{"compound": "Sr2Ca3O5", "space_group": "C2/m", "method": "DFT-r2SCAN", "ΔE_f [eV atom⁻¹]": -3.1}
{"compound": "strontium ruthenium antimonide (Sr3RuSb3)", "space_group": "P-1, #2", "method": "the learned potential PET-MAD, at its own relaxed structure and not DFT's", "V_0 (MLIP-relaxed structure) [Å3/atom]": 31.56, "ML-potential energy of formation for structures optimised with the same potential [eV atom⁻¹]": -0.898, "MLIP energy above competing phases (MLIP-relaxed structures) [meV per atom]": 111}
{"compound": "BaMg2Sn", "space_group": "P4/nmm", "method": "DFT-r2SCAN", "theoretical density [g/cm3]": 4.12, "decomposition energy ΔE_d (compound minus competing phases) [meV per atom]": 12, "cohesive energy E_c [eV atom⁻¹]": 2.69, "D(E_F) [per eV per atom]": 0.15}
{"compound": "nickel beryllium silicide (Ni3BeSi4)", "space_group": "P-1, #2", "method": "PBEsol+DMFT at 600 K with a fixed double counting, paramagnetic", "paramagnetic DMFT band gap [eV]": 0.0, "m*/m_band (DMFT)": 1.10, "electronic specific heat coefficient γ per formula unit from dynamical mean-field theory [mJ/(mol K²)]": 4.1, "largest equal-time local moment ⟨m_z²⟩^(1/2) from dynamical mean-field theory (DMFT) [μ_B]": 0.96, "max. long-lived local moment m_z (DMFT, PM phase) [μ_B]": 0.05}
{"compound": "Sr3La3Al3Ti2ReO18", "space_group": "P-1, #2", "method": "DFT-HSE06", "remark": "the magnetic order is undecided", "largest local moment [μ_B]": 1.31, "magnetization [T]": 0.00, "ferromagnetic stabilization energy relative to the lowest competing magnetic order [meV per magnetic atom]": -66}
{"compound": "LiBC7", "space_group": "Pnma", "system": "(001) surface", "method": "r2SCAN+rVV10", "γ_surf [J m⁻²]": 0.4}
{"compound": "copper vanadium selenide (Cu4VSe4)", "space_group": "P-43m, #215", "system": "(1 1 1) slab", "method": "DFT-r2SCAN", "γ_surf [J m⁻²]": 0.4}
{"compound": "Cs8CrAs14O4", "space_group": "C2, #5", "system": "(1 1 0) slab, no spin", "method": "r2SCAN+rVV10", "γ_surf [J m⁻²]": 0.2}
{"compound": "W2NiC2", "space_group": "Pmm2", "method": "DFT-r2SCAN", "theoretical density [g/cm3]": 14.30, "decomposition energy ΔE_d (compound minus competing phases) [meV per atom]": 39, "cohesive energy E_c [eV atom⁻¹]": 7.27, "D(E_F) [per eV per atom]": 0.34}
{"compound": "lutetium indium phosphide (Lu2In3P5)", "space_group": "P21/c, #14", "method": "r2SCAN+rVV10", "magnetic moment [μB/atom]": 0.0}
{"compound": "intermetallic Mn2HgGa", "space_group": "P4/mmm, #123", "method": "DFT-r2SCAN", "magnetic moment [μB/atom]": 0.0}
{"compound": "KFeCrV2O8(OH)", "space_group": "P21/m, #11", "method": "DFT-r2SCAN", "magnetic moment [μB/atom]": 0.0}